Simulation summary

KSr2AtO6 [R-3] by r2SCAN -> quadrupole coupling size (Sr) 51.7 MHz, highest NQR line (Sr) 8.61 MHz, field gradient Vzz (At) -2.19 ×10²¹ V/m², field gradient's asymmetry (At) 0.00, field gradient Vzz (O) 13.7 ×10²¹ V/m², field gradient's asymmetry (O) 0.13
LaAlUO6 [P-31c] by r2SCAN -> quadrupole coupling size (Al) 0.368 MHz, highest NQR line (Al) 0.111 MHz, field gradient Vzz (U) 39.9 ×10²¹ V/m², field gradient's asymmetry (U) 0.00, field gradient Vzz (O) -1.49 ×10²¹ V/m², field gradient's asymmetry (O) 0.68
BaMg2RhGa [P4/mmm] by r2SCAN -> quadrupole coupling size (Ga) 73.2 MHz, highest NQR line (Ga) 36.6 MHz
LaZrCu10 [Pmmm] by r2SCAN -> quadrupole coupling size (Zr) 25.5 MHz, highest NQR line (Zr) 7.37 MHz
CsAlThSe4 [P2_1/m] by r2SCAN+rVV10 -> quadrupole coupling size (Al) 3.86 MHz, highest NQR line (Al) 1.07 MHz, field gradient Vzz (Th) 30.0 ×10²¹ V/m², field gradient's asymmetry (Th) 0.93, quadrupole coupling size (Th) 2255 MHz, highest NQR line (Th) 603 MHz
BiThNSe2 [P4/nmm] by r2SCAN+rVV10 -> quadrupole coupling size (Th) 2786 MHz, highest NQR line (Th) 836 MHz, field gradient Vzz (N) 0.83 ×10²¹ V/m², field gradient's asymmetry (N) 0.00, quadrupole coupling size (N) 0.410 MHz, highest NQR line (N) 0.308 MHz
Ru2ZnB [Cmcm] by r2SCAN -> quadrupole coupling size (Zn) 2.12 MHz, highest NQR line (Zn) 0.599 MHz, field gradient Vzz (B) 0.30 ×10²¹ V/m², field gradient's asymmetry (B) 0.90, quadrupole coupling size (B) 0.290 MHz, highest NQR line (B) 0.164 MHz
LaY9In2 [P4/mmm] by r2SCAN -> quadrupole coupling size (In) 28.6 MHz, highest NQR line (In) 4.77 MHz